Computed values

With r2SCAN, we obtain for RuAgSn₄ in I4/mcm, #140 an interband ε_2 at 3 eV of 24 and an interband ε_2 at 5 eV of 9.5.
Calculations on LaCoRuP₂ in I4̄m2, #119 with r2SCAN yield a 4d orbital population per Ru atom (occupied states) of 7.4, a band center ε_4d − E_F of occupied Ru states of -3.55 eV, a 3p orbital population per P atom (occupied states) of 3.5 and a band center ε_3p − E_F of occupied P states of -4.65 eV.